[SCAN+rVV10] In3Al5PAs7 in Pm: calculated direct band gap = 1.410 eV
[HISS] YZnSb in #194: density of states N(E) averaged over approximately E_F ± 0.4 eV = 0.462 states/eV per atom
[PBEsol] YTi2Ir2 in #139: ΔH_f = -0.8 eV per atom
[HSE06] Cs3FeS4 in I4/mmm (remark: not the ground state): magnetization M = 0.6 μB/atom